Calculated properties

* a-In2O3, O atom (bonded to 4 In; 2.70 Å from the defect) at an O vacancy holding two H (charge 0; as two H on metals; the missing O was bonded to 4 In; nearest metals In at 2.0 Å, In at 2.2 Å, In at 2.3 Å, In at 2.4 Å and In at 3.3 Å): LAK on r²SCAN geometries (remark: such values missed their lab check; a learned potential made the glass) ¹⁷O NMR quadrupolar coupling parameter C_Q -1.66 MHz